DFT results

formula & space group & method & result \\
\hline
cubic Sr₂CoNbO₆ & Fm3̄m & r²SCAN+U & pressure coefficient of the band gap dE_g/dP 17.3 meV/GPa; calculated volume deformation potential of the band gap aV -3.25 eV; calculated volume deformation potential of the minimum direct band gap -3.31 eV; inverse volume compressibility 188 GPa \\
tetragonal BaZrSe₂S & P4/mmm & r²SCAN+rVV10 & E above hull 75 meV atom⁻¹; cohesion energy 5.29 eV per atom; density ρ 5.04 g/cc \\